Computed values

Hf3TiV2Si4Ge2 (space group Pmm2); DFT-PBEsol (remark: doubtful: the cell and its end members may not have kept one structure); energy of mixing from Ti2VSi2Ge and Hf2VSi2Ge in the Cmmm structure 8.844 meV/atom